First-principles data

| Formula | Symmetry | Theory | Computed Eg^dir − Eg (DD-RSH-CAM) [eV] |
|---|---|---|---|
| rhombohedral Cl₆SnTi | R3, no. 146 | DD-RSH-CAM with spin-orbit coupling | 0.12 |
| K3Ta3O6(BO3)2 | P-62m | DD-RSH-CAM with spin-orbit coupling | 0.26 |
| tetragonal F₇LiSc₂ | I-4m2, no. 119 | DD-RSH-CAM | 0.34 |
| cubic O₃Sc₂ | - | DD-RSH-CAM | 0.00 |